uncovered (111) face of iridium, surface Ir atom (bonded to H and 9 Ir, and to Si of the adsorbate; 0.1 Å above the adsorbate-free surface's top heavy atom; one of 3 alike) beside reacted SiH3(NEt2) (split into C4H10NSi (on Ir) and 3 × H (on Ir)), surface concentration Γ = 0.98 nm⁻²; PBEsol ΔSCF on r2SCAN+rVV10 geometries (remark: its lab check passed, but had no case like this; other products may be lower); binding energy Eb of the iridium 4f7/2 level with respect to the Fermi energy after calibration to one experimental line 60.48 eV; XPS chemical shift of Ir 4f7/2 from the substrate component -0.33 eV